Simulation summary

formula; method; remark; ΔE of dissociation at 0 K [eV]
gas-phase unimolecular decomposition of the SbH2(SiH3) cation to SbH(SiH3) + H⁺; ωB97M-V//ωB97X-D3(BJ); not checked against measurements; 7.67
gas-phase dissociation GaMe2(OH)⁻ → GaMe2 + OH⁻; ωB97M-V//ωB97X-D3(BJ); "not checked against measurements; the ion is at best metastable"; 2.83
gas-phase dissociation Si(tBu)F3⁺ → Si(tBu)F2⁺ + F; ωB97M-V//ωB97X-D3(BJ); not checked against measurements; 4.34
gas-phase dissociation MoCpH(CO)3⁺ → MoCp(CO)3⁺ + H; ωB97M-V//ωB97X-D3(BJ); not checked against measurements; 2.56
gas-phase dissociation SnCl3(OtBu)⁺ → SnCl2(OtBu)⁺ + Cl; ωB97M-V//ωB97X-D3(BJ); "not checked against measurements; the ion is at best metastable"; 2.14
reaction BH(OH)2⁺(g) → B(OH)2⁺(g) + H(g); ωB97M-V//ωB97X-D3(BJ); not checked against measurements; 0.04
the gas-phase dissociation Si(OH)(OtBu)⁺ → Si(OH) + OtBu⁺ (rearranged); ωB97M-V//ωB97X-D3(BJ); not checked against measurements; 2.27
the gas-phase dissociation HfCl4(NH3)⁺ → HfCl3(NH3)⁺ + Cl; ωB97M-V//ωB97X-D3(BJ); not checked against measurements; 0.99